Simulation summary

HSE06 hybrid DFT gives trigonal GaAl3P2As2 (#156) a theoretical band gap of 2.07 eV.

r2SCAN meta-GGA predicts that monoclinic CrS2O6 (#14) has a net magnetic moment of 0.22 μB per atom.

MACE-MPA-0 (machine-learned potential) predicts that tetragonal NiCuAl2 (#123) (remark: without LO-TO splitting) has a highest zone-center phonon frequency of 328 cm⁻¹.

GGA-PBEsol predicts that cubic KLaHfTiO6 (#216) (at p = 6 GPa) has a mean electron effective mass of 0.58 electron masses.